| crystal | space group | functional | average volume per atom [Å^3/atom] |
|---|---|---|---|
| VW₇ | P4/mmm | r2SCAN | 15.6 |
| BiFeSbSc₃Ti₃ | P6̄2m | r2SCAN | 20.6 |